DFT results

Task: estimate the r²SCAN result for a (21-34)-oriented Mg3MoO6 surface (R-3).
Answer: γ_surf 1.20 J/m²